Calculated properties

Q: What does r2SCAN meta-GGA give for monoclinic YAg3Cl6 (C2/m)?
A: The cell volume per atom is 25 Å3/atom.